DFT results

## CH3CH(CH3)NC(CH3)NC(CH3)CH3(ads) on NiAl(100) with Al termination
rev-vdW-DF2 results
nearest-neighbour C_ads–Al_surf distance: 2.18 angstrom
nearest-neighbour N_ads–Al_surf distance: 1.88 angstrom
longest C-C bond length in the adsorbate: 1.53 angstrom
longest carbon-nitrogen bond length in the adsorbate: 1.52 angstrom

## CN/D0_23-ZrAl3(110) (Al-terminated)
rev-vdW-DF2 results
nearest-neighbour C_ads–Al_surf distance: 2.00 angstrom
nearest-neighbour N_ads–Al_surf distance: 2.03 angstrom
adsorbate C–N bond length: 1.19 angstrom

## CH3C(CH2)OH adsorbed on Al/Cu-terminated η2-CuAl(001) (axes b < c < a)
rev-vdW-DF2 results
nearest-neighbour C_ads–Al_surf distance: 2.04 angstrom
nearest-neighbour O_ads–Al_surf distance: 1.94 angstrom
longest C-C bond length in the adsorbate: 1.53 angstrom
adsorbate C–O bond length: 1.55 angstrom

## Al(CH3)3Cl adsorbed on C-precovered (8.6 nm⁻²) Al-terminated Al3Ta(110), surface cell area 1.4 nm²
rev-vdW-DF2 results
remark: the surface itself rearranges; the layer rearranges into a lower form than its reference; the layer has a lower arrangement that the search missed; may include a further rebuilding of the surface
nearest-neighbour C_ads–Al_surf distance: 2.07 angstrom
nearest-neighbour Cl_ads–Al_surf distance: 2.36 angstrom
longest aluminum-carbon bond length in the adsorbate: 2.24 angstrom
adsorbate Al–Cl bond length: 2.35 angstrom

## CH2CHCH2 on Al/Ir-terminated IrAl(110) at an initial Al adatom coverage of 3.9 × 10¹⁴ cm⁻², surface cell area 1.02 nm²
rev-vdW-DF2 results
nearest-neighbour C_ads–Al_surf distance: 2.11 angstrom
adsorbate C–H bond length: 1.10 angstrom
intra-adsorbate C–C bond length: 1.42 angstrom

## Al(C2H5)3 adsorbed on F-precovered (11.2 nm⁻²) Al-terminated RuAl(100), surface cell area 1.07 nm²
rev-vdW-DF2 results
remark: the layer rearranges into a higher form than its reference, and a lower one may exist; it may split as it lands
nearest-neighbour C_ads–Al_surf distance: 2.07 angstrom
longest aluminum-carbon bond length in the adsorbate: 2.51 angstrom
longest C-C bond length in the adsorbate: 1.54 angstrom